{"formula": "Co₂Ga₃", "sg": "P3̄m1", "xc": "r2SCAN meta-GGA", "density [g/cm³]": 8.06, "energy above competing phases [meV/atom]": 33, "cohesive energy [eV/atom]": 3.76, "states at Fermi level [per eV per atom]": 0.62}
{"formula": "Cu₂BeSiS₄(101) surface", "sg": "I4̄2m", "xc": "r2SCAN meta-GGA", "surface energy [J/m²]": 0.6}